Calculated properties

DFT-r2SCAN predicts that Au₂InSb (Amm2) has a density of states at the Fermi level of 0.36 per eV per atom.
r2SCAN+rVV10 gives Ta₂RuTe₄ (P1̄) a C44 of 10.1 GPa, a C55 of 11.9 GPa, a C66 of 15.8 GPa, a C14 of -0.6 GPa, a C15 of 0.6 GPa and a C16 of 2.8 GPa.
DFT-r2SCAN gives ordered Mg₃In₀.₈Ga₀.₂ (P4/mmm) a mean Bader effective charge QB of Mg of 1.12 e, a mean Bader effective charge QB of In of -3.35 e and a mean Bader effective charge QB of Ga of -3.42 e.
DFT-r2SCAN predicts that ScPd5P (P4/mmm) has a zz component of the Sc electric-field-gradient tensor in its principal axis system of -0.02 ×10²¹ V/m², a zz component of the P electric-field-gradient tensor in its principal axis system of 1.29 ×10²¹ V/m² and an EFG asymmetry (P) of 0.00.